First-principles data

formula  system  method  remark  binding energy Eb of the molybdenum 3d5/2 level with respect to the Fermi energy after calibration to one experimental line [eV]  Mo 3d5/2 chemical shift referenced to the substrate's own Mo 3d5/2 line [eV]
adsorbate-free Mo (110) facet  surface Mo atom (bonded to 10 Mo, and to O of the adsorbate; level with the adsorbate-free surface's top heavy atom; one of 2 alike) beside reacted N2O (split into N2 (on Mo) and O (on Mo)), θ = 0.89 nm⁻²  PBEsol ΔSCF on r²SCAN+rVV10 geometries  other products may be lower  227.81  -0.09